Within r2SCAN ΔSCF on HSE06+D3(BJ) geometries, an S atom (bonded to 3 W at 2.39 to 2.40 Å; 1.6 Å into the monolayer WS2 from the interface) in a stack of amorphous HfO2/monolayer WS2 stack (remark: atoms' shifts narrowly missed their lab check; one small model of the interface) is found to have a core-level S 2p binding-energy shift (relative to the mean line inside the monolayer WS2) of 0.01 eV.
adsorbed atomic H on substrate-free monolayer MoSe2 (0.66/nm² coverage) was studied in r2SCAN+rVV10 (remark: not checked against measurements), where its adsorption energy (negative if bound) equals -1.06 eV and its adsorption energy (against half a free H2 molecule) equals 1.28 eV.
Within transition-state theory on r2SCAN+rVV10, the reaction [C4H10O3P]H* + Hf(NMe2)4 → [C4H10O3P]Hf(NMe2)3* + HNMe2 (Hf(NMe2)4 = tetrakis(dimethylamido)hafnium) at a full inhibitor layer of butylphosphonic acid (bound by BuPO3H2 → PC4H10O3* + ½ H2; 5.4 per nm²), less one molecule per cell, on bare tungsten(110) (lateral cell area 1.48 nm², under 10 Pa of gas) (remark: not checked against measurements; a chelated product may be lower; a product has no bond to the surface, and might desorb; other bonds change too; the reference layer relaxed to a lower form; with estimated vibrations) is found to have a log10 of the net rate per site in s⁻¹, ignoring competing reactions (150 °C) of -15.0, a log10 of the net rate per site in s⁻¹, ignoring competing reactions (250 °C) of -13.5 and a log10 of the net rate per site in s⁻¹, ignoring competing reactions (350 °C) of -12.4.
Within HSE06-D3(BJ)//r2SCAN+rVV10, an inhibitor layer of (dimethylamino)trimethylsilane (bound by SiMe3(NMe2) + H* → SiC3H9* + C2H7N) on amorphous InGaZnO4 surface bearing 6.9 OH groups per nm² (lateral cell area: 1.16 nm²) (remark: r2SCAN+rVV10 missed its lab check on layers' densities and losses; one patch of a glass that a learned potential made; the slab has a lower form) is found to have a saturation coverage (until sites run out or further molecules gain over 0.5 eV less than the first) of 2.6 molecules per nm².
Within CCSD(T)//PBE0-D3(BJ), the gas-phase reaction WF5(OtBu) → WF5 + OtBu (remark: not checked against measurements) is found to have a bond dissociation enthalpy at 298 K of 412.2 kJ/mol.
(benzene)(1,3-cyclohexadiene)ruthenium adsorbed on a full inhibitor layer of acetylacetone (enol) (bound by Hacac → C5H7O2* + ½ H2; 2.5 per nm²), less one molecule per cell, on bare ruthenium(0001) (lateral cell area: 1.57 nm²) was studied in transition-state theory on r2SCAN+rVV10 (remark: not checked against measurements; with estimated vibrations), where its Arrhenius activation energy of molecular desorption (250 °C) equals 0.87 eV, its log10 of the prefactor of molecular desorption in s⁻¹ (250 °C) equals 17.9, its log10 of the rate constant of molecular desorption in s⁻¹ (150 °C) equals 7.5, its log10 of the rate constant of molecular desorption in s⁻¹ (250 °C) equals 9.5 and its log10 of the rate constant of molecular desorption in s⁻¹ (350 °C) equals 10.8.
A suspended (100)-oriented film, 0.76 nm in thickness, of rhodium [Fm-3m] (4 atomic layers thick, top surface covered by an ordered hydrogen overlayer at 6.9 atoms nm⁻²) was studied in DFT-r2SCAN (remark: magnetic here, unlike the bulk, perhaps spuriously; functionals differ widely on its moments), where its density of states at the Fermi level (per atom of the conductor) equals 1.52 states/(eV atom).
Within ωB97M-V//ωB97X-D3(BJ), the gas-phase dissociative ionization e⁻ + Ru(allyl)I(CO)2 → RuI(CO)2 + allyl⁺ + 2 e⁻ (remark: not checked against measurements) is found to have a thermochemical threshold energy at 0 K of 10.47 eV.